Calculated properties

- WMo3Se8 (P-6m2), -0.75% uniaxial strain along [11-20]: r²SCAN+rVV10 volume 20.6 Å3/atom